Sc3LaO6 [R3, #146] by MACE-MPA-0 (machine-learned potential) (remark: without LO-TO splitting) -> top optical phonon 619 cm⁻¹
Lu2Si3N4O3 [P-421m, #113], in the La2Si3N4O3 lattice by DFT-PBE -> mean distance to the nearest neighbour 1.812 Å, mean distance from the Lu site to its 9 nearest neighbours 2.668 Å